Simulation summary

compound & symmetry & method & E$_{f}$ [eV atom⁻¹] \\
\hline
CdAl$_{2}$GeO$_{6}$ & R3, no. 146 & PBE & -2.12 \\
TaMoS$_{2}$Te$_{2}$ & P3m1, no. 156 & rev-vdW-DF2 & -0.64 \\